Computed values

According to RPBE//rev-vdW-DF2, the dissociation of adsorbed N2H4 into adsorbed NH2NH and H on CH2CHCH2-precovered Ir(111) (2.9 CH2CHCH2 per nm²) (surface cell area 1.03 nm²) (remark: not checked against measurements; the layer rearranges into a higher form than its reference, and a lower one may exist) has a ΔEr (each adsorbed species calculated separately) of 0.09 eV.